Computed values

* Pt<sub>2</sub>InAs in Pmn2<sub>1</sub>, (1 0 0) surface plane, 5.5 Å thick: PET-OMAD-S (machine-learned potential) surface energy 1.2 J/m2
* InGa<sub>2</sub>N<sub>3</sub> in Cmc2<sub>1</sub>, (1 0 0) surface plane, 14.9 Å thick: PBE+D3(BJ) ionization energy 6.0 eV